Calculated properties

formula & space group & method & result \\
\hline
LaMg₂Ni₂ intermetallic & I4/mmm & r2SCAN & states at the Fermi level 0.59 per eV per atom \\
hexagonal Laves phase CaMg₂ & - & r2SCAN & interband ε2 (3 eV) 4.3; interband ε2 (5 eV) 2.7 \\